Simulation summary

SiO2 (silicon dioxide) in Cmcm, no. 63, (100) plane strained biaxially by +0.5% by PET-OMAD-S (machine-learned potential) -> E(ε) − E(0) 0.191 meV/atom, mean biaxial stress (tension positive) 0.309 GPa